r2SCAN+rVV10 with HSE06 band edges run on copper aluminum disulfide (110) (I-42d)/barium stannate (110) (Pm-3m) stack finished: valence band offset of the film with respect to the substrate = 2.27 eV, conduction band offset of the film with respect to the substrate = 2.82 eV